Calculated properties

Formula & Space group & Method & Mean Rb-site bond distance (CN = 10) [Å] \\
\hline
monoclinic rubidium bisulfide (RbHS) & No. 11 & r²SCAN & 3.368 \\
RbVBr6 & C2/m & r²SCAN & 3.675 \\